tetragonal AgIn₃ (space group I4/mmm) (+2% biaxial strain parallel to (001)) was studied in DFT-PBEsol, where its lattice constant a equals 4.590 Å, its lattice constant c equals 8.699 Å, its density equals 8.197 g/cm³, its mean distance to the nearest neighbour equals 3.162 Å, its shortest distance from Ag to its first shell of neighbours equals 3.162 Å and its longest distance from Ag to its first shell of neighbours equals 3.246 Å.
monoclinic Cl₄Cs₂Hg (space group P2₁) (+1.6% biaxial strain parallel to (010)) was studied in DFT-PBEsol, where its lattice constant a equals 7.547 Å, its lattice constant b equals 7.287 Å, its lattice constant c equals 9.874 Å, its density equals 3.950 g/cm³, its mean distance to the nearest neighbour equals 2.775 Å and its shortest distance from Cs to its first shell of neighbours equals 3.416 Å.